* tetragonal YAu<sub>2</sub>Ge<sub>2</sub> (space group #139), lattice parameters set to YPd<sub>2</sub>Ge<sub>2</sub> values: r²SCAN+rVV10 calculated band gap 0.00 eV
* hexagonal SrZnSn (space group #194): DFT (PBEsol) (remark: without LO-TO splitting) highest optical phonon frequency at Γ 192 cm^-1
* tetragonal Zr<sub>2</sub>MoAu (space group #123): DFT-LDA atomic volume 18.2 Å3/atom
* cubic Au<sub>3</sub>NbTe<sub>4</sub> (space group #215): r2SCAN meta-GGA ρ 8.013 g cm⁻³, mean NN distance 2.719 Å, a 6.278 Å, mean Au-site bond distance (CN = 4) 2.719 Å
* tetragonal Zr<sub>2</sub>InAl (space group #123): PET-OMAD-S (machine-learned potential) enthalpy of formation -0.44 eV atom⁻¹
* tetragonal Ag<sub>2</sub>CdZrS<sub>4</sub> (space group #121), (100) plane strained biaxially by -0.5%: DD-r²SCANH calculated band gap 2.68 eV
* cubic Cu<sub>6</sub>SiO<sub>8</sub> (space group #216): sX-LDA magnetic moment 0.40 μB/atom
* monoclinic Co<sub>3</sub>Ag<sub>2</sub>Sn (space group #12): DFT (PBEsol) bulk modulus 139 GPa